| Formula | System | Method | Remark | Minimum adsorbate–surface O–Mo distance [Å] | Oxygen–hydrogen bond length in the adsorbate [Å] |
|---|---|---|---|---|---|
| adsorbed OH on Mo(110) with preadsorbed CH₂CHCHCH₂ at 1.8 per nm² | surface cell area 1.12 nm² | rev-vdW-DF2 | the layer has a lower arrangement that the search missed | 2.11 | 0.97 |